Q: What does r²SCAN+rVV10 give for one ruthenium atom on an unsupported 1H-MoSe₂ monolayer with two neighbouring columns of selenium removed (at its energetically most favourable site)?
A: The atom-to-midplane distance of the sheet is 1.35 angstrom, the Bader charge of Ru is -0.09 e, the Ru magnetic moment (Hirshfeld) is 0.00 μB, the M_tot is 0 μB, the shortest Ru–Mo distance d_min is 2.28 angstrom and the shortest Ru–Se distance d_min is 2.43 angstrom.

Q: What does r²SCAN+rVV10 give for one Re atom on free-standing graphene with a divacancy whose 4 rim atoms are replaced by N (at the transition state for passing through)?
A: The atom-to-midplane distance of the sheet is 0.00 angstrom, the Bader charge of Re is 1.60 e, the Re magnetic moment (Hirshfeld) is 2.62 μB, the M_tot is 3 μB, the shortest Re–N distance d_min is 1.96 angstrom and the deformation energy of the sheet is 1.05 eV.